Simulation summary

α-cristobalite SiO₂(101) slab bearing 4.9 single silanols (≡Si-OH) per square nanometer of surface, band of the bend of OH bonded to Si (mixed with the Si-O stretch of OH bonded to Si; the higher in wavenumber of 2 such; one mode per cell) at the reacting site before the step O-HfCl3* + iPrOH → O-HfCl2(OiPr)* + HCl (earlier: HfCl4 binds at O-H and loses Cl as HCl), 1.6 nm² cell | r2SCAN+rVV10 | portion of the band attributable to the stated motion: 58 %
the gas-phase ligand exchange GeCl4 + SiF4 → GeCl3F + SiClF3 | transition-state theory with Eckart tunneling on PW6B95-D3(BJ)//ωB97X-D3(BJ) (remark: not checked against measurements) | log10 of the high-pressure-limit rate constant (cm³ molecule⁻¹ s⁻¹) at 100 °C: -37.1 | log10 of the high-pressure-limit rate constant (cm³ molecule⁻¹ s⁻¹) at 200 °C: -32.2 | log10 of the high-pressure-limit rate constant (cm³ molecule⁻¹ s⁻¹) at 300 °C: -29.0 | log10 of the high-pressure-limit rate constant (cm³ molecule⁻¹ s⁻¹) at 400 °C: -26.7
a-InGaZnO (In:Ga:Zn = 1:4:1), O atom (bonded to 3 Ga; 2.82 Å from the defect) at an O vacancy (charge 0; the missing O was bonded to 2 Ga and 1 Zn; nearest metals Ga at 1.5 Å, Ga at 1.6 Å, Zn at 2.7 Å, Ga at 3.0 Å and Ga at 3.5 Å) | DFT (r2SCAN) (remark: not checked against measurements; a learned potential made the glass; with the core hole its sign may differ) | O 1s binding energy shift in the initial-state approximation, relative to the O mean in the pristine film: 0.53 eV | change in the atom's initial-state O 1s binding energy on introducing the defect: 0.09 eV
a-InGaZnO (In:Ga:Zn = 1:1:4), H atom (neighbours Zn at 1.58 Å (which has 3 O), Zn at 1.70 Å (4 O); nearest O at 2.24 and 2.53 Å) at an O vacancy with one H 4.2 Å away (charge -1; as H on metal; the missing O was bonded to 4 Zn; the metals nearest to the vacant site are Zn at 1.5 Å, Zn at 1.7 Å, In at 2.1 Å, Zn at 2.7 Å and Zn at 3.3 Å) | HSE06 on r2SCAN geometries (remark: such values missed their lab check, which had only other elements; a learned potential made the glass; it may ionize in a larger cell; metals trap two of the electrons, and in HSE06 such forms are almost never as stable as charge +1) | ²H quadrupole coupling C_Q (eQV_zz/h): 0.069 MHz | asymmetry ηQ of the quadrupole coupling tensor: 0.55
HfZrO₄ (HZO) (space group Pc, No. 7), F_O–Hᵢ complex, on the O site with 1 Hf + 2 Zr neighbours at a mean 2.11 Å, net spin 1 μB at charge -1 and 0 μB at charge -2 | hybrid DFT (HSE06) (remark: one charge is never the lowest (negative U); such energies were too low in their lab check) | Franck-Condon photoionization energy for electron release from charge -2: 1.95 eV
hydroxylated monoclinic HfO₂ (1̄11) facet with 2.3 terminal OH and 2.3 μ-OH groups per nm², intact adsorbed SiMe3(OH), coverage 0.76 per nm² | r2SCAN on r2SCAN+rVV10 geometries | ΔE_vac relative to the adsorbate-free surface: -0.49 eV
beta-gallium oxide (space group C2/m, No. 12), Be_Ga–V_O complex, charge 0, spin 1/2, on the Ga site with 4 O at a mean 1.84 Å and the O site with 3 Ga at a mean 1.91 Å, about Cs symmetry, nucleus: O with 4 Ga at 1.87 to 2.11 Å, 2.01 Å from the atom with the most spin, mean of 2 alike | hybrid DFT (HSE06) (remark: this charge is never the stable one) | ¹⁷O principal hyperfine coupling constant (smallest in magnitude): -46.2 MHz | intermediate-magnitude principal value of the ¹⁷O hyperfine tensor: -46.4 MHz | ¹⁷O principal hyperfine coupling constant (largest in magnitude): -60.5 MHz | core-polarisation term of the isotropic ¹⁷O HFCC: 2.92 MHz
amorphous In-Ga-Zn oxide (In:Ga:Zn = 1:2:1), O atom (bonded to 2 In and 2 Zn; 3.38 Å from the defect) at an O vacancy with one H 3.9 Å away (charge -1; as H on metal; the missing O was bonded to 1 In, 2 Ga and 1 Zn; the metals nearest to the vacant site are Ga at 1.8 Å, In at 2.0 Å, In at 2.2 Å, Zn at 2.5 Å and In at 3.2 Å) | DFT (r2SCAN) (remark: not checked against measurements; a learned potential made the glass; the structure isn't a minimum in HSE06; metals trap two of the electrons, and in HSE06 such forms are almost never as stable as charge +1; without the cell's charged background, about 0.2 eV higher per unit of positive charge; with the core hole its sign may differ) | O 1s binding energy shift in the initial-state approximation, relative to the O mean in the pristine film: -0.48 eV | change in the atom's initial-state O 1s binding energy on introducing the defect: -0.37 eV
Ni (nickel) (space group Fm3̄m, No. 225), in tension along [100], other stresses relaxed | DFT (PBEsol) | lateral strain ε_lat parallel to [010] at 1% axial extension: -0.4 % | lateral strain ε_lat parallel to [010] at 2.5% axial extension: -0.9 % | lateral strain ε_lat parallel to [010] at 5% axial extension: -1.6 % | lateral strain ε_lat parallel to [010] at 7.5% axial extension: -2.2 % | lateral strain ε_lat parallel to [010] at 10% axial extension: -2.8 % | lateral strain ε_lat parallel to [010] at 12.5% axial extension: -3.3 %
the reaction Ta(CH3)3Cl2* → Ta(CH3)3Cl* + Cl* on Al-terminated Al3Ta(110) precovered with 17.2 H per nm², 1.4 nm² cell | RPBE//rev-vdW-DF2 (remark: the barrier may be too high, as the path starts above the reactants' lowest state; the surface itself rearranges; the layer rearranges into a higher form than its reference, and a lower one may exist; the search may have missed a lower arrangement of the layer; may include a further rebuilding of the surface; any barrier to entering the layer is left out) | apparent activation energy relative to the gas-phase reactant: 1.42 eV
AlSb (F-43m) with a substitutional carbon concentration of 1.1×10²¹ cm⁻³ (6.25% of the aluminum sublattice), periodic array of neutral dopants, at the undoped r2SCAN+rVV10 lattice, no spin-orbit coupling | TASK on r2SCAN geometries (remark: not checked against measurements) | theoretical average energy above Ev of the dopant-induced gap band in the majority-spin channel: 0.83 eV | theoretical lower edge of the spin-up (majority) impurity band in the bandgap relative to EV: 0.47 eV | theoretical in-gap IB maximum, E_max − Ev (majority spin): 0.93 eV | occupation of the spin-up (majority) impurity band in the bandgap: 92 % | projection of the spin-up (majority) in-gap impurity band onto the C atom: 17 % | contribution of the atoms neighboring C to the majority-spin in-gap impurity band: 52 %
WC (space group P-6m2), Pt migration by the vacancy mechanism, on C's site, paired with a vacancy of C, rich limits set by the pure elements or spontaneous vacancies, ignoring other compounds | RPBE on r2SCAN geometries (remark: the same calculation in r2SCAN missed its lab check; an upper bound; diffusion in real samples may be far faster) | activation energy of diffusion with equilibrium vacancies, W-rich: 4.72 eV | activation energy of diffusion with equilibrium vacancies, C-rich: 5.13 eV